r2SCAN+rVV10 run on polar orthorhombic (Pca21) Hf₀.₅Zr₀.₅O₂ with C on 3.12% of the anion sites and compensating vacancies on 3.12% of the O sites, 0 GPa, Hf₁₆Zr₁₆C₂O₆₀ quasirandom supercell, single configuration finished: ⟨Z*⟩ of Hf = 5.18 e, ⟨Z*⟩ of Zr = 5.27 e, ⟨Z*⟩ of C = -3.43 e, ⟨Z*⟩ of O = -2.67 e